Simulation summary

MgO8Zn7 (No. 156), point defect P_{O} (site 7 of 8), 1 of 24 replaced by r²SCAN → total spin magnetic moment of the cell 1 Bohr magnetons, highest spin moment of any atom 0.270 Bohr magnetons
Cs2Mg2Br3I3 (P-6m2), Al substituting for Mg, 1 in 6 by LDA → total spin magnetic moment of the cell 1 Bohr magnetons, highest spin moment of any atom 0.370 Bohr magnetons
Al3AsB2P4 (No. 160), point defect Ge_{P} (site 2 of 4), 1 of 16 replaced by r²SCAN (remark: doubtful: the moment doesn't fit the electron count, so bands are partly filled on this k-mesh) → total spin magnetic moment of the cell 0.556 Bohr magnetons, highest spin moment of any atom 0.032 Bohr magnetons
Ba2CaO6W (No. 87), neutral point defect V_{Ba}, 30-site supercell by LDA → total spin magnetic moment of the cell 1.997 Bohr magnetons, highest spin moment of any atom 0.227 Bohr magnetons
Al2NP (No. 160), neutral point defect P_{i}, 28-site supercell by GGA-PBE (remark: doubtful: the moment doesn't fit the electron count, so bands are partly filled on this k-mesh) → total spin magnetic moment of the cell 0.555 Bohr magnetons, highest spin moment of any atom 0.107 Bohr magnetons
SSeSn (No. 156), point defect P_{Se} (site 2 of 3), 1 of 12 replaced by LDA (remark: doubtful) → total spin magnetic moment of the cell 0.011 Bohr magnetons, highest spin moment of any atom 0.002 Bohr magnetons
chalcopyrite AgGaSe2, point defect Sb_{Se}, 6.25% Sb doping by PBE+D3(BJ) (remark: doubtful) → total spin magnetic moment of the cell 0.911 Bohr magnetons
N2OSiTi (No. 9), neutral point defect V_{Ti}, 40-site supercell by r²SCAN (remark: doubtful) → total spin magnetic moment of the cell 4 Bohr magnetons
GeN8Si5 (No. 6), neutral point defect V_{N} (site 6 of 8), 28-site supercell by r²SCAN (remark: doubtful) → total spin magnetic moment of the cell 0.333 Bohr magnetons, highest spin moment of any atom 0.055 Bohr magnetons
GeN4Si2 (No. 9), point defect Sb_{Si} (site 1 of 2), 1 of 8 replaced by GGA-PBE → total spin magnetic moment of the cell 0.902 Bohr magnetons, highest spin moment of any atom 0.164 Bohr magnetons
Pb2Sc2Se5 (P-3m1), I substituting for Se (next to 3 Sc), 1 in 20 by rev-vdW-DF2 (remark: doubtful) → total spin magnetic moment of the cell 0.330 Bohr magnetons, highest spin moment of any atom 0.013 Bohr magnetons
Mg3O8Zn5 (No. 8), point defect Ag_{Zn} (site 4 of 4), 1 of 10 replaced by r2SCAN+D3(BJ) → total spin magnetic moment of the cell 1 Bohr magnetons, highest spin moment of any atom 0.297 Bohr magnetons
HfZrNi2Sn2 (R3m), neutral Zr-on-Ni antisite (next to 1 Hf, 4 Sn and 3 Zr), 24-atom cell by GGA-PBE (remark: doubtful: the moment doesn't fit the electron count, so bands are partly filled on this k-mesh) → total spin magnetic moment of the cell 0.667 Bohr magnetons, highest spin moment of any atom 0.336 Bohr magnetons
B2S2Te (I41md), Sn substituting for B, 1 in 12 by MS2 → total spin magnetic moment of the cell 1 Bohr magnetons, highest spin moment of any atom 0.196 Bohr magnetons
Mo2SSe7W2 (No. 156), neutral point defect Se_{Mo} (site 2 of 2), 36-site supercell by PBE+D3(BJ) → total spin magnetic moment of the cell 0.100 Bohr magnetons, highest spin moment of any atom 0.033 Bohr magnetons
LuScSi2O7 (C2), neutral Si vacancy, 33-atom cell by GGA-PBEsol (remark: doubtful) → total spin magnetic moment of the cell 4 Bohr magnetons, highest spin moment of any atom 0.903 Bohr magnetons